bare α-Al2O3(0001), C atom (bonded to 3 H and C; one of 2 alike) of intact adsorbed GaEt3, coverage 0.73 per nm²; HSE06 ΔSCF on r2SCAN+rVV10 geometries (remark: its lab check passed, but had no case like this; at best metastable, as a reacted form is lower); core-level C 1s binding energy (from the vacuum level of the adsorbate-free surface, calibrated to one measured line): 289.74 eV
Mo(110), with half a layer of O in threefold hollows (2×1), C atom (in C3H9Si; bonded to 3 H and Si; one of 3 alike) of reacted SiMe3Cl (split into C3H9Si (on O) and Cl (on Mo)), coverage 0.89 per nm²; RPBE ΔSCF on r2SCAN+rVV10 geometries (remark: its lab check passed, but had no case like this; other products may be lower); core-level C 1s binding energy (from the Fermi level, calibrated to one measured line): 284.12 eV
amorphous SiO2 with 4.1 OH per nm², C atom (in a molecule with no bond to the surface; bonded to 2 H and 2 C; one of 2 alike) of intact adsorbed BuOH, coverage 0.69 per nm²; PBEsol ΔSCF on r2SCAN+rVV10 geometries (remark: its lab check passed, but had no case like this; one small patch, and a learned potential made the glass; the surface is metastable, as it has a lower form); core-level C 1s binding energy (from the vacuum level of the adsorbate-free surface, calibrated to one measured line): 289.70 eV
bare RuAl(110), C atom (bonded to H, 2 C and Co; one of 5 alike) of intact adsorbed CoCp(CO)2, coverage 1.00 per nm²; RPBE ΔSCF on r2SCAN+rVV10 geometries (remark: its lab check passed, but had no case like this); core-level C 1s binding energy (from the Fermi level, calibrated to one measured line): 284.46 eV
(111)-oriented CoSi2 with a bare surface ending in the atomic planes Si, Co, Si, C atom (bonded to 3 H and C; one of 2 alike) of intact adsorbed SiH3(NEt2), coverage 0.91 per nm²; r2SCAN ΔSCF on r2SCAN+rVV10 geometries (remark: its lab check passed, but had no case like this; at best metastable, as a reacted form is lower); core-level C 1s binding energy (from the Fermi level, calibrated to one measured line): 284.82 eV
bare m-HfO2(-111) surface, C atom (bonded to 3 H and In, and to Hf of the surface) of intact adsorbed InMe3, coverage 0.76 per nm²; PBEsol ΔSCF on r2SCAN+rVV10 geometries (remark: its lab check passed, but had no case like this); core-level C 1s binding energy (from the vacuum level of the adsorbate-free surface, calibrated to one measured line): 288.68 eV
H-terminated Si0.5Ge0.5(100)-(2×1) (one H per dimer atom), C atom (in C5H11O2; bonded to H, 2 O and C) of reacted tBuCOOH (turned into C5H11O2 (with H from the slab, on Si)), coverage 0.82 per nm²; r2SCAN ΔSCF on r2SCAN+rVV10 geometries (remark: one random arrangement of the alloy; other products may be lower); core-level C 1s binding energy (from the vacuum level of the adsorbate-free surface, calibrated to one measured line): 292.32 eV
TiN(111) with a mixed O/OH termination (O:OH = 2:1) filling all sites of the next N layer, C atom (in C7H18NSi, which has no bond to the surface; bonded to 2 H, N and C; one of 2 alike) of reacted trimethyl(pyrrolidino)silane (turned into C7H18NSi (with H from the slab, with no bond to the surface)), coverage 1.08 per nm²; PBEsol ΔSCF on r2SCAN+rVV10 geometries (remark: its lab check passed, but had no case like this; an idealized termination; other products may be lower; the hole is probably overscreened in this small cell; a charge-transfer final state, so the main line may lie higher); core-level C 1s binding energy (from the Fermi level, calibrated to one measured line): 287.46 eV
gaseous diisopropylamine (HNiPr2), C atom (bonded to 3 H and C; one of 4 alike), isolated molecule; PBEsol ΔSCF on r2SCAN+rVV10 geometries; core-level C 1s binding energy (from the vacuum level, calibrated to one measured line): 290.36 eV; core-level C 1s binding-energy shift (relative to C bonded to 4 H in gaseous CH4): -0.48 eV
bare (100)-oriented silicon surface with asymmetric dimers in a primitive (2×2) pattern, C atom (bonded to H and 2 C, and to Si of the surface) of intact adsorbed CoCp(CO)2, coverage 0.85 per nm²; r2SCAN ΔSCF on r2SCAN+rVV10 geometries (remark: its lab check passed, but had no case like this; partly dissociated, with a bond stretched by over 18%); core-level C 1s binding energy (from the vacuum level of the adsorbate-free surface, calibrated to one measured line): 289.55 eV
clean β-Si3N4(0001) slab, C atom (bonded to H, N and C, and to N of the surface; one of 2 alike) of intact adsorbed pyridine, coverage 0.67 per nm²; PBEsol ΔSCF on r2SCAN+rVV10 geometries (remark: its lab check passed, but had no case like this; the surface is metastable, as it has a lower form); core-level C 1s binding energy (from the vacuum level of the adsorbate-free surface, calibrated to one measured line): 291.77 eV
Ir(111) with a quarter monolayer of O adsorbed at fcc hollows in a (2×2) pattern, C atom (bonded to H, 2 C and Ir; one of 7 alike) of intact adsorbed (1,3-cyclohexadiene)(methylcyclopentadienyl)iridium, coverage 0.98 per nm²; RPBE ΔSCF on r2SCAN+rVV10 geometries (remark: its lab check passed, but had no case like this); core-level C 1s binding energy (from the Fermi level, calibrated to one measured line): 284.73 eV
adsorbate-free wurtzite-type ZnO(10-10), C atom (in C2H6N; bonded to 3 H and N; C-N 1.45 Å) of the adsorbed product of the step Hf(NMe2)4 → Hf(NMe2)3* + NMe2*, coverage 0.75 per nm²; PBEsol ΔSCF on r2SCAN+rVV10 geometries (remark: its lab check passed, but had no case like this; the product may have lower forms); core-level C 1s binding energy (from the vacuum level of the adsorbate-free surface, calibrated to one measured line): 289.91 eV
clean (111) surface of copper, C atom (bonded to 2 H, C and Si) of intact adsorbed Si(nPr)(OMe)3, coverage 0.67 per nm²; r2SCAN ΔSCF on r2SCAN+rVV10 geometries (remark: its lab check passed, but had no case like this; the hole is probably overscreened in this small cell); core-level C 1s binding energy (from the Fermi level, calibrated to one measured line): 284.98 eV
clean surface of InGaZnO4 in the amorphous phase, C atom (in a molecule with no bond to the surface; bonded to H and 3 F) of intact adsorbed CHF3, coverage 0.86 per nm²; PBEsol ΔSCF on r2SCAN+rVV10 geometries (remark: its lab check passed, but had no case like this; one small patch, and a learned potential made the glass; less sure, as electrons probably drifted into a level that the hole pulls down); core-level C 1s binding energy (from the vacuum level of the adsorbate-free surface, calibrated to one measured line): 297.96 eV
bare NiSi(010), in the setting Pnma, whose b is the shortest axis, C atom (bonded to O and Mo, and to Si and Ni of the surface) of intact adsorbed Mo(CO)6, coverage 0.89 per nm²; r2SCAN ΔSCF on r2SCAN+rVV10 geometries (remark: its lab check passed, but had no case like this; the thin slab distorts; the surface is metastable, as it has a lower form; at best metastable, as a reacted form is lower; a bond of the surface opens); core-level C 1s binding energy (from the Fermi level, calibrated to one measured line): 284.04 eV
clean (0001) surface of ruthenium, C atom (in CO; bonded to O, and to Ru of the surface; one of 2 alike) of the adsorbed product of the step Co(C5H5)(CO)* → Co(C5H5)* + CO* (earlier: CoCp(CO)2 dissociates at its bond to CO), coverage 0.99 per nm²; r2SCAN ΔSCF on r2SCAN+rVV10 geometries (remark: its lab check passed, but had no case like this; not fully relaxed in its magnetic state; may be in another magnetic state; the product may have lower forms); core-level C 1s binding energy (from the Fermi level, calibrated to one measured line): 285.61 eV
bare NiAl(110), C atom (bonded to 3 H and N; C-N 1.45 Å; one of 2 alike) of intact adsorbed Ti(NMe2)4, coverage 1.08 per nm²; RPBE ΔSCF on r2SCAN+rVV10 geometries (remark: its lab check passed, but had no case like this; the hole is probably overscreened in this small cell; a charge-transfer final state, so the main line may lie higher); core-level C 1s binding energy (from the Fermi level, calibrated to one measured line): 286.37 eV
gaseous triethoxoaluminium (Al(OEt)3), C atom (bonded to 2 H, O and C; one of 3 alike), isolated molecule; RPBE ΔSCF on r2SCAN+rVV10 geometries (remark: its lab check passed, but lacked some of these elements); core-level C 1s binding energy (from the vacuum level, calibrated to one measured line): 291.92 eV; core-level C 1s binding-energy shift (relative to C bonded to 4 H in gaseous CH4): 1.08 eV